Simulation summary

Formula; Space group; Theory; Remark; Energy of mixing ΔE_mix (reference states: ZrTiS4 and HfTiS4, both in space group C2/m) [meV per atom]
HfZrTi2S8; P-1; rVV10; doubtful: the cell and its end members may not have kept one structure; 0.185